Simulation summary

K5CuSb2 (R-3m), -1.2% isotropic strain within the (0001) plane by LDA => mean electron effective mass 0.18 electron masses